Computed values

crystal  symmetry  method  remark  energy of mixing from CsNaSe and CsLiSe in the P4/nmm structure [meV/atom]
ordered CsNa0.5Li0.5Se  P-4m2  LDA  doubtful: it includes the strain energy of another functional's geometry  22.48